r²SCAN gives trigonal SrBa3Si8 [#164] an energy of formation of -0.42 eV per atom.

r²SCAN predicts that cubic Pt3Rh(1 1 1) surface [#221] (9.0 Å thin film) has a mean distance to the nearest neighbour of 2.724 Å, a distance between the film's outermost nuclei of 6.754 Å and a shortest distance between two atoms of 2.720 Å.

HSE gives a (11-20) film of TiMoC (about 8 Å thick, with Hf for the outermost Ti) a density of states within about 0.2 eV of the Fermi level of 0.436 states/eV per atom.

SevenNet-0 (machine-learned potential) gives Sr4Zn4Bi3AsF4 [I4mm] a volume of 23.0 Å³ per atom.

Experimentally, V2O3 (R-3c) has a work function of 4.9 eV (average for clean surface). GGA-PBEsol gives corundum-type divanadium trioxide(11-20) surface (4.8 Å thin film) (remark: doubtful) a work function of 4.08 eV.

optB88-vdW gives a (101)-oriented slab of AgTiZr (about 10 Å thick, with zinc in place of the outermost silver) a net moment of 0.10 μB per atom.

HSE gives orthorhombic Cu4Ag5(0 1 0) surface [#42] (17.6 Å thin film) a work function of 4.14 eV.

r²SCAN predicts that monoclinic AlAg2(1 0 0) surface [#12] (9.9 Å thin film) has a surface energy of 1.11 J/m².

GGA-PBEsol predicts that cubic CsFrTeCl6 [#216] has a volume of 32.0 Å³ per atom.

HSE gives a neutral missing C atom (site 2 of 3) in rhombohedral Nb4TaC5 [#166] (40-atom supercell, referenced to the pure elements) (remark: doubtful: it includes the strain energy of another functional's geometry) a defect formation energy of 0.24 eV.

rev-vdW-DF2 predicts that neutral H in an interstitial position in hexagonal GeC (germanium carbide) [#194] (36-atom host supercell) has a calculated widest gap near the Fermi level of 0.248 eV and a calculated gap between filled and empty levels of 0.000 eV.

GGA-PBEsol predicts that tetragonal Fe2LuSi2(1 0 0) surface [#139] (3.9 Å thin film) has a net moment of 0.62 μB per atom.

HSE gives In substituting for Sn in V3Sn [P4/mmm] (1 in 8) a density of states within about 0.4 eV of the Fermi level of 0.647 states/eV per atom.

r²SCAN predicts that neutral antisite Mo on the Nb sublattice in tetragonal Mo5W4Nb [#123] (40-atom supercell, referenced to the pure elements) has a defect formation energy of 0.36 eV.

GGA-PBEsol predicts that tetragonal Sc5PSe4(1 0 0) surface [#87] (4.3 Å thin film) has a work function of 3.19 eV.

GGA-PBEsol predicts that a neutral Fe vacancy (site 2 of 3) in Fe7Ir [I4/mmm] (32-atom cell) has a density of states within about 0.4 eV of the Fermi level of 0.977 states/eV per atom, a spin polarisation near the Fermi level of 15.01 %, a net spin moment of the cell of 66.61 μB and a largest spin moment on one atom of 2.546 μB.